Simulation summary

Q: What does r²SCAN+rVV10 give for orthorhombic BaPdS2(110) with a tetragonal AlInAs2(100) [zincblende (110)] overlayer?
A: The work of separation W_sep is 0.59 J/m2, the minimum atom–atom distance between film and substrate is 2.43 Å and the dipole potential step across the interface is 1.90 eV.

Q: What does r²SCAN+rVV10 give for hexagonal zinc(0001) with a cubic titanium nitride (100) overlayer?
A: The work of separation W_sep is 1.07 J/m2, the minimum atom–atom distance between film and substrate is 2.17 Å and the work function difference (TiN minus Zn) is -1.44 eV.

Q: What does r²SCAN+rVV10 give for Fm-3m Rh(110) on P63/mmc BN(0001)?
A: The minimum atom–atom distance between film and substrate is 2.29 Å and the dipole potential step across the interface is 0.95 eV.

Task: estimate the r²SCAN with HSE06 band edges result for trichromium silicide/silicon(100), with interfacial S (remark: this method failed its lab check).
Answer: electron injection barrier 0.48 eV and hole injection barrier 0.64 eV

Q: What does DFT-r2SCAN give for silver/zinc sulfide (001)?
A: The interface energy is 1.04 J/m2.

Q: What does r²SCAN+rVV10 give for a mercuric iodide/Sb2Te2Se heterobilayer?
A: The adhesion energy is 10.56 meV/Å^2, the van der Waals gap is 3.65 Å and the interlayer dipole step is 0.073 eV.

Q: What does a dielectric-dependent hybrid + SOC give for the bismuth scandate–Ba0.5Pb0.5TiO3 heterointerface on a (001) Ba0.5Pb0.5TiO3 substrate?
A: The ΔEv (BiScO3 relative to Ba0.5Pb0.5TiO3) is 0.075 eV, the computed Eg(BiScO3) is 3.568 eV and the computed Eg(Ba0.5Pb0.5TiO3) is 2.553 eV.

Q: What does r²SCAN+rVV10 give for double-layer CoSe (remark: this method failed a lab check: work of separation)?
A: The ideal work of separation is 0.415 J/m2.

Q: What does r²SCAN+rVV10 give for tetragonal niobium arsenide (101) with a H-phase Ti2AlN(0001) overlayer?
A: The work of separation W_sep is 4.00 J/m2, the minimum atom–atom distance between film and substrate is 2.38 Å and the work function difference (Ti2AlN minus NbAs) is 0.44 eV.

Task: estimate the r²SCAN+rVV10 with HSE06 band edges result for a cubic aluminum arsenide (110)/rhombohedral barium hexafluorogermanate (11-20) junction.
Answer: ΔEv (AlAs relative to BaGeF6) 6.01 eV and ΔEc (AlAs relative to BaGeF6) -0.57 eV

Q: What does r²SCAN+rVV10 give for face-centered cubic platinum(100) with a trigonal lanthanum oxide (0001) overlayer (remark: this method missed its lab check)?
A: The bulk static dielectric constant of the film material along the film normal is 24.9 and the bulk high-frequency dielectric constant of the film material along the film normal is 4.42.

Task: estimate the r²SCAN+rVV10 with HSE06 band edges result for a Mo0.75W0.25Se2/molybdenum diselenide heterobilayer.
Answer: ΔEc (Mo0.75W0.25Se2 relative to MoSe2) 0.084 eV

Task: estimate the HSE06 + SOC result for In0.6875Ga0.3125As0.6875Sb0.3125/GaSb on GaSb(110).
Answer: ΔEc (GaSb relative to In0.6875Ga0.3125As0.6875Sb0.3125) 0.768 eV, ΔEv (In0.6875Ga0.3125As0.6875Sb0.3125 relative to GaSb) -0.315 eV, computed Eg(In0.6875Ga0.3125As0.6875Sb0.3125) 0.141 eV and computed Eg(GaSb) 0.593 eV

Task: estimate the DFT-r2SCAN result for the a-Y0.8Ga0.2O0.91N0.39/4H-SiC insulator-semiconductor interface (remark: a learned potential made the glass).
Answer: dielectric layer mass density 5.003 g/cc and optical permittivity of the dielectric 4.479

Task: estimate the r²SCAN+rVV10 result for indium monoselenide (0001) (P-6m2) with a CsCl-type PrMg(111) overlayer (remark: this method failed a lab check: work of separation).
Answer: work of separation W_sep 1.37 J/m2

Q: What does r²SCAN with HSE06 band edges give for a-Al2O3 with a Be3Y overlayer (remark: a learned potential made the glass; doubtful)?
A: The hole injection barrier is 4.837 eV.